{"compound": "AlScN2", "space_group": "C2/m", "system": "(100) plane strained biaxially by +3%", "method": "r2SCAN meta-GGA", "minimum optical phonon frequency ω_min at the Γ point (imaginary modes negative) [1/cm]": 74.34, "⟨ε∞⟩": 7.272, "polarization-averaged long-wavelength refractive index": 2.697}